Simulation summary

## ordered AlP0.25As0.75 [No. 115]
r²SCAN results
ΔH_f: -0.66 eV per atom

## Ga5InN3Sb3 [No. 8]
LDA results
ΔH_f: -0.14 eV per atom

## ordered TiNCl0.5Br0.5 [No. 25]
LDA results
ΔH_f: -1.89 eV per atom

## SnTe [No. 187]
r²SCAN results
remark: doubtful: it includes the strain energy of another functional's geometry
ΔH_f: -0.10 eV per atom
experiment: SnTe (Fm-3m): formation enthalpy = -60.7 kJ/mol, or -0.315 eV/atom (298 K)